First-principles data

compound; symmetry; functional; formation energy [eV/atom]
tetragonal chromium tantalate; P4̄2₁m; DFT (r2SCAN); -2.83
tetragonal MnMgKAs₂; I4̄m2; DFT (r2SCAN); -0.64
triclinic WNb₅Li₆OF₃₅; P1; r2SCAN+rVV10; -3.31
Cs3AsSe4; Pnma; HSE06+D3; -1.01